tetragonal Sc2ZrIn (space group I-4m2, No. 119) | LDA | DOS near E_F (about ±0.2 eV): 1.298 states/eV per atom | average band velocity magnitude at E_F: 1.820 10⁵ m/s
tetragonal NaAgZnSnS4 (space group I-4, No. 82) | MS-PBEl | electron effective mass: 0.23 m_0
trigonal manganese(II) fluorosulfate (MnS2O6F2) (space group P-3, No. 147) | GAM | maximum local spin moment: 4.613 μ_B
rhombohedral Na2ZrTeO6 (space group R-3, No. 148), (11-20) face, 5.5 Å slab | SevenNet-l3i5+D3(BJ) (machine-learned potential) | surface energy per unit area: 1.21 J/m2
monoclinic GaBNP (space group C2/m, No. 12), 2D slab, 3-layer | HISS+SOC | conduction band minimum below the vacuum level: 3.66 eV
SrSiO3 (space group Pm-3m), La substituting for Sr, 1 in 8 | PBEsol (remark: doubtful) | total spin magnetic moment of the cell: 0.406 μ_B | maximum local spin moment: 0.023 μ_B
Zn6S3Se2Te (space group P3m1) | B1WC | calculated max. energy gap near E_F: 1.197 eV | calculated E_gap (HOMO-LUMO): 1.197 eV
monoclinic tricopper silicide (Cu3Si) (space group C2/m, No. 12), Bi_Si, 1 of 8 replaced | r2SCAN | substitutional energy: 1.94 eV
monoclinic SrMg8Zn4 (space group C2/m, No. 12), neutral Zn_Mg (12-fold site), supercell size: 26 atoms | MS-PBEl (remark: doubtful) | DOS near E_F (about ±0.4 eV): 0.373 states/eV per atom
orthorhombic TaNi5 (space group Cmmm, No. 65) | PET-OMat-S (machine-learned potential) | ΔH_f: -0.24 eV per atom
hexagonal Sc3AgAl3Ge2 (space group P-62m, No. 189), (10-10) face, 5.8 Å slab | r2SCAN | calculated band-gap energy: 0.00 eV
trigonal Ti5NbCN5 (space group P3m1, No. 156), neutral v_Ti (site 5 of 5), relative to the pure elements, supercell of 48 atoms | PBEsol | formation energy: 3.56 eV
tetragonal Li2CdSiS4 (space group I-4, No. 82), (100) face, 14.0 Å slab | r2SCAN+D4 | ionization energy: 5.92 eV
hexagonal Hf6ZrTi2 (space group P6/mmm, No. 191), (10-10) face, 16.8 Å slab | r2SCAN | vacuum work function: 3.33 eV
orthorhombic Zn2MnPN4 (space group Fmm2, No. 42), In_Zn, 1 of 8 replaced | PBEsol | substitutional energy: 0.82 eV
A15 Mo3Al (space group Pm-3n, No. 223), Ru_Mo, 1 of 24 replaced | mBEEF (remark: doubtful: it includes the strain energy of another functional's geometry) | substitutional energy: 0.01 eV
Fe2Pt (space group I41/amd), (001) surface, 11.3 Å film | EV93 | calculated band-gap energy: 0.00 eV
orthorhombic La3PdGe3 (space group Imm2, No. 44) | r2SCAN | DOS near E_F (about ±0.2 eV): 0.733 states/eV per atom
trigonal SrGa2Si2 (space group P-3m1, No. 164), (11-20) face, 4.2 Å slab | HSE06 | ionization energy: 4.13 eV
orthorhombic ordered CdSe0.4Te0.6 (space group Imm2, No. 44), (100) face, 4.5 Å slab | PBEsol+D3(BJ) (remark: doubtful: it includes the strain energy of another functional's geometry) | surface energy per unit area: 0.47 J/m2
rhombohedral CrNbCN (space group R3m, No. 160), (11-20) face, 7.6 Å slab | HSE06 (remark: doubtful: it includes the strain energy of another functional's geometry) | surface energy per unit area: 3.70 J/m2
trigonal Hf2TiV2S10 (space group P-3m1, No. 164), Bi_V, 1 of 6 replaced | rVV10 | substitutional energy: 1.94 eV
PtAg3 (space group Pm-3m), In substituting for Ag, 1 in 24 | PET-OMAD-S (machine-learned potential) | substitutional energy: -1.19 eV
monoclinic SrAlVO5 (space group C2/c, No. 15), neutral Va_Sr, supercell size: 32 atoms | PBEsol | total spin magnetic moment of the cell: 2 μ_B | maximum local spin moment: 0.496 μ_B